First-principles data

According to evGW0@r²SCAN, BeHg3S4 (I-42m) (-1% biaxial strain in the (001) plane) has a computed band-gap energy of 1.38 eV.
According to PBEsol+SOC, ReFeB2 (rhenium iron boride) (No. 38) (at the lattice parameters of MnFeB2) has a computed band-gap energy of 0.00 eV.
According to r2SCAN, Hf2CrN (hafnium chromium nitride) (No. 164) has a computed band-gap energy of 0.00 eV.
At the TM level, HfTaAg intermetallic (No. 129) shows a computed band-gap energy of 0.00 eV.
According to HSE06, AuPO4 (No. 15) has a computed band-gap energy of 3.52 eV.
At the HSE06 level, Ti4PdAg3 intermetallic (No. 123) shows a computed band-gap energy of 0.00 eV.
At the HISS level, AlB5P5As (No. 6) (under uniaxial strain of +2% in the [010] direction) shows a computed band-gap energy of 1.04 eV.
At the HISS level, Hf2WIn (P4/mmm) shows a computed band-gap energy of 0.00 eV.
According to HSE06+D3, MgSiO3 (No. 11) has a computed band-gap energy of 6.82 eV. In the lab, MgSiO3 (enstatite, Pbca) shows a band gap of 8.8 eV (300 K, normal-incidence specular reflectance).
At the DD-r²SCANH level, AlInO2 (I4mm) shows a computed band-gap energy of 4.24 eV.
According to evGW0@PBEsol, CaCd2ZnSe4 (calcium cadmium zinc selenide) (No. 160) has a computed band-gap energy of 1.77 eV.
According to HSE06, Mg2BeZnS4 (magnesium beryllium zinc sulfide) (No. 160) (at the lattice parameters of Mg2BeCdS4) has a computed band-gap energy of 3.76 eV.